With r2SCAN meta-GGA, we obtain for cubic Ba6Si2O9S [Fm-3m] a bulk modulus of 72 GPa.
Calculations on a neutral vacant palladium site (VPd) in monoclinic Pd5Pb3 [C2/c] (Pd-rich) with r2SCAN meta-GGA yield a formation energy of 0.36 eV.